compound & symmetry & method & molybdenum electric field gradient (V_zz) [×10²¹ V/m²] & zinc electric field gradient (V_zz) [×10²¹ V/m²] & η of the EFG at Zn & Zn quadrupolar coupling constant C_Q (absolute value) [MHz] & highest ν_NQR(Zn) [MHz] \\
\hline
MoZn2 & Fd-3m, cubic & r²SCAN & 0.00 & 0.39 & 0.00 & 1.16 & 0.347 \\